Calculated properties

Within r2SCAN+rVV10//rev-vdW-DF2, the surface reaction RhCl(PF3)2_ads → Rh(PF3)2_ads + Cl_ads on Rh(211) with 7.9 × 10¹⁴ cm⁻² of preadsorbed CH3 (lateral cell area: 1.78 nm²) (remark: the same calculation in rev-vdW-DF2 missed its lab check on clean surfaces' barriers; the barrier may be too high, as the path starts above the reactants' lowest state; the saddle has no imaginary mode on a rigid slab; the layer rearranges into a higher form than its reference, and a lower one may exist; the search may have missed a lower arrangement of the layer; the slab's lower magnetic state isn't used) is found to have an energy of the transition state relative to the gas-phase reactant of -0.95 eV.
Within rev-vdW-DF2, the reaction H2O* → OH* + H* on Mo(110) precovered with 3.6 PF3 per nm² (1.12 nm² cell) (remark: this method missed its lab check on clean surfaces' barriers; any barrier to entering the layer is left out) is found to have an energy of the transition state relative to the gas-phase reactant of -0.55 eV.
the loss of one H atom from adsorbed CH3CH2OH to the Ru(0001) surface, leaving CH3CH2O* and H*, at an oxygen precoverage of 9.8 atoms per nm² (lateral cell area: 1.02 nm²) was studied in r2SCAN+rVV10//rev-vdW-DF2 (remark: the same calculation in rev-vdW-DF2 missed its lab check on clean surfaces' barriers; any barrier to entering the layer is left out), where its energy of the transition state relative to the gas-phase reactant equals -0.09 eV.
the surface reaction Ir(CH2CHCH2)(CO)3_ads → Ir(CH2CHCH)(CO)3_ads + H_ads on single-crystal Ir(111) was studied in rev-vdW-DF2 (remark: this method missed its lab check; the barrier may be far too high, as the path may not begin at the reactant's lowest pose; it probably has a faster way to split), where its energy of the transition state relative to the gas-phase reactant equals -3.26 eV.
bond cleavage in CoCl2* yielding CoCl* and Cl* on the Co/Si-terminated (100) facet of CoSi decorated with Si adatoms at 13.7 nm⁻² (lateral cell area: 1.17 nm²) was studied in optB88-vdW//rev-vdW-DF2 (remark: the same calculation in rev-vdW-DF2 missed its lab check on clean surfaces' barriers; the saddle has no imaginary mode on a rigid slab), where its energy of the transition state relative to the gas-phase reactant equals -3.56 eV and its energy of the transition state less that on the clean surface, both relative to the gas equals -0.34 eV.
Within optB88-vdW//rev-vdW-DF2, the reaction Cu(hfac)(vtms)* → Cu(CF3C(O)CC(CF3)O)(vtms)* + H* on Al-terminated θ-CuAl2(001) precovered with 5.5 C2H5 per nm² (1.83 nm² cell, hfac: hexafluoroacetylacetonate, vtms: vinyltrimethylsilane, SiC5H12) (remark: the same calculation in rev-vdW-DF2 missed its lab check on clean surfaces' barriers; the surface itself rearranges; the layer rearranges into a higher form than its reference, and a lower one may exist; any barrier to entering the layer is left out) is found to have an energy of the transition state relative to the gas-phase reactant of 2.05 eV.